| Formula | Case | Theory | Remark | Binding energy Eb of the magnesium 2p3/2 level with respect to the vacuum level of the surface without adsorbates (calibrated to one measured line) [eV] |
|---|---|---|---|---|
| bare anatase TiO2(101) | Mg atom (bonded to 2 C, and to 2 O of the surface) of intact adsorbed MgCp2, coverage 0.86 per nm² | PBEsol ΔSCF on r²SCAN+rVV10 geometries | its lab check passed, but had no case like this; partly dissociated, with a bond stretched by over 18%; its calibration, in a metal, may not carry over | 55.52 |